Calculated properties

1. monolayer In<sub>2</sub>S<sub>3</sub> in the α-In<sub>2</sub>Se<sub>3</sub> structure, uniform polarization reversal at fixed lattice: HSE06 on r²SCAN+rVV10 geometries (remark: not checked against measurements; not at this method's own saddle) switching barrier 52.34 meV per 5-atom cell